compound, symmetry, method, result
C₈H₁₀Cu₂F₄N₄O₂, #14, r2SCAN+rVV10, N 2p electron count per atom (filled states) 3.2; occupied N 2p band center relative to the valence band maximum -5.18 eV; H 1s electron count per atom (filled states) 0.5; occupied H 1s band center relative to the valence band maximum -7.15 eV; F 2p electron count per atom (filled states) 5.7; occupied F 2p band center relative to the valence band maximum -3.75 eV
Y2Fe3Ni, R-3m, r²SCAN, Y 4d electron count per atom (filled states) 2.4; occupied Y 4d band center relative to the Fermi level -2.21 eV; Fe 3d electron count per atom (filled states) 6.7; occupied Fe 3d band center relative to the Fermi level -2.59 eV; Ni 3d electron count per atom (filled states) 8.8; occupied Ni 3d band center relative to the Fermi level -2.38 eV
Ca₂Cu₃Ga₄ intermetallic, #69, r²SCAN, Cu 3d electron count per atom (filled states) 9.7; occupied Cu 3d band center relative to the Fermi level -3.37 eV; Ga 4s electron count per atom (filled states) 1.4; occupied Ga 4s band center relative to the Fermi level -6.07 eV; Ga 4p electron count per atom (filled states) 2.5; occupied Ga 4p band center relative to the Fermi level -2.98 eV
MgMoTeO₆, #18, r2SCAN+rVV10, Mo 4d electron count per atom (filled states) 3.4; occupied Mo 4d band center relative to the valence band maximum -4.11 eV; Te 5s electron count per atom (filled states) 1.4; occupied Te 5s band center relative to the valence band maximum -7.55 eV; Te 5p electron count per atom (filled states) 1.8; occupied Te 5p band center relative to the valence band maximum -4.15 eV
SrCuZn₃ intermetallic, #63, r²SCAN, Cu 3d electron count per atom (filled states) 9.8; occupied Cu 3d band center relative to the Fermi level -3.10 eV; Zn 3d electron count per atom (filled states) 10; occupied Zn 3d band center relative to the Fermi level -7.44 eV
Ta₃PoI₇, #156, r2SCAN+rVV10, Ta 5d electron count per atom (filled states) 4.0; occupied Ta 5d band center relative to the valence band maximum -2.20 eV; Po 6p electron count per atom (filled states) 4.1; occupied Po 6p band center relative to the valence band maximum -2.45 eV; I 5p electron count per atom (filled states) 5.2; occupied I 5p band center relative to the valence band maximum -3.30 eV
Ca5Ga9, Cmcm, r²SCAN, Ga 4s electron count per atom (filled states) 1.2; occupied Ga 4s band center relative to the Fermi level -6.64 eV; Ga 4p electron count per atom (filled states) 2.6; occupied Ga 4p band center relative to the Fermi level -2.80 eV
La₇Mg intermetallic, #225, r²SCAN, La 5d electron count per atom (filled states) 2.4; occupied La 5d band center relative to the Fermi level -0.89 eV; La 4f electron count per atom (filled states) 0.1; occupied La 4f band center relative to the Fermi level -0.56 eV